Computed values

Compound  Space group  Case  Functional  Result
GaIn3P2Sb2  Pmm2  -  DFT (PBEsol)  frequency of the lowest Γ-point optical mode (negative values denote imaginary frequencies) 31.85 cm-1
HgCu2SiS2Se2  Fmm2  -  PET-OMAD-S (machine-learned potential)  frequency of the lowest Γ-point optical mode (negative values denote imaginary frequencies) 35.16 cm-1; isotropic average of the lattice thermal conductivity tensor at 300 K 1.341 W m-1 K-1; mean κ_lat of the monoisotopic crystal at T = 300 K 1.349 W m-1 K-1
NiBaO3  P63mc  -  DFT (PBEsol)  frequency of the lowest Γ-point optical mode (negative values denote imaginary frequencies) 40.88 cm-1
AlInSc2N4  R-3m  -  DFT (PBEsol)  frequency of the lowest Γ-point optical mode (negative values denote imaginary frequencies) 119.2 cm-1; mean high-frequency relative permittivity 8.529; α_V/3 (300 K) 8.797 ×10⁻⁶ K⁻¹; α_⊥c(300 K) 8.767 ×10⁻⁶ K⁻¹; α_c at 300 K 8.857 ×10⁻⁶ K⁻¹; mode-averaged Grüneisen parameter at T = 300 K 1.915
Cr6O  P-31m  -  PET-OMAD-S (machine-learned potential)  frequency of the lowest Γ-point optical mode (negative values denote imaginary frequencies) 70.17 cm-1
tetragonal rutile SnO2  -  [001], [110] shear strain component = +2.4%  rigid-ion Morse (force field)  frequency of the lowest Γ-point optical mode (negative values denote imaginary frequencies) 171.2 cm-1
Zn3CdS3Se  R3m  -  DFT (r2SCAN)  frequency of the lowest Γ-point optical mode (negative values denote imaginary frequencies) 40.37 cm-1
Zr4CuZn  P4/mmm  -  DFT (PBEsol)  frequency of the lowest Γ-point optical mode (negative values denote imaginary frequencies) 82.54 cm-1
ZnMgNa2STe2  Cm  -  DFT (PBEsol)  frequency of the lowest Γ-point optical mode (negative values denote imaginary frequencies) 43.85 cm-1; mean high-frequency relative permittivity 5.796; long-wavelength refractive index n_∞ averaged over polarisation directions 2.408
Tl3BiTe4  I4/mmm  -  HSEsol  frequency of the lowest Γ-point optical mode (negative values denote imaginary frequencies) 21.83 cm-1
SnPbIn2Rb2  P4mm  [001], [110] shear strain component = +3.6%  DFT (PBEsol)  frequency of the lowest Γ-point optical mode (negative values denote imaginary frequencies) 32.38 cm-1
Pt5Mo  P-62m  -  EAM (force field)  frequency of the lowest Γ-point optical mode (negative values denote imaginary frequencies) 58.78 cm-1
A15 V3Si  Pm-3n  +1.6% [111] uniaxial strain  MACE-MPA-0 (machine-learned potential)  frequency of the lowest Γ-point optical mode (negative values denote imaginary frequencies) 116.7 cm-1
TiMo2TaSi4  Pmm2  +1.5% uniaxial strain along [010]  DFT (r2SCAN)  frequency of the lowest Γ-point optical mode (negative values denote imaginary frequencies) 71.76 cm-1
Mg2Ba3As4  C2/m  -  PET-OMAD-S+D3(BJ) (machine-learned potential)  frequency of the lowest Γ-point optical mode (negative values denote imaginary frequencies) 70.19 cm-1
Ba4Ag2AsP  P2/m  -  PET-MAD-S 1.6 (machine-learned potential)  frequency of the lowest Γ-point optical mode (negative values denote imaginary frequencies) 26.49 cm-1; isotropic average of the lattice thermal conductivity tensor at 300 K 0.880 W m-1 K-1; mean κ_lat of the monoisotopic crystal at T = 300 K 0.882 W m-1 K-1
ε-SnCu3  Pmmn  [010], [100] shear strain component = +3%  DFT (r2SCAN)  frequency of the lowest Γ-point optical mode (negative values denote imaginary frequencies) 92.47 cm-1
TiIrGe  P-6m2  +0.75% uniaxial strain along [0001]  DFT (PBEsol)  frequency of the lowest Γ-point optical mode (negative values denote imaginary frequencies) 107.0 cm-1
1T-TaS2  P-3m1  +2.4% isotropic strain within the (0001) plane  HSE06+D3(BJ)  frequency of the lowest Γ-point optical mode (negative values denote imaginary frequencies) 226.5 cm-1
Zn2NiSi  I4/mmm  -  MACE-MPA-0 (machine-learned potential)  frequency of the lowest Γ-point optical mode (negative values denote imaginary frequencies) 97.84 cm-1
cubic antiperovskite Ca3GeO  -  pressurized to 4 GPa  MACE-MPA-0 (machine-learned potential)  frequency of the lowest Γ-point optical mode (negative values denote imaginary frequencies) 107.6 cm-1
Ta2AlCo5  C222  -1.2% uniaxial strain along [100]  DFT (r2SCAN)  frequency of the lowest Γ-point optical mode (negative values denote imaginary frequencies) 98.74 cm-1
ordered SnSe0.75Te0.25  R-3m  +1.5% isotropic strain within the (0001) plane  PET-OMat-S (machine-learned potential)  frequency of the lowest Γ-point optical mode (negative values denote imaginary frequencies) -48.85 cm-1
LaMg3  Pm-3m  -  HSEsol  frequency of the lowest Γ-point optical mode (negative values denote imaginary frequencies) 127.9 cm-1